Calculations on YNi₂Pt₃ (Cmmm) with GGA-PBEsol yield a mean distance from Pt to its 6 nearest neighbours of 2.590 Å.
Calculations on Zr₂SnPtS₈ (C2/m) with PBE+D3(BJ) yield a mean distance from Pt to its 6 nearest neighbours of 2.430 Å and a mean distance from Sn to its 6 nearest neighbours of 2.574 Å.
With r²SCAN, we obtain for LaCu2Pt3 (Cmmm) a mean distance from Pt to its 6 nearest neighbours of 2.664 Å.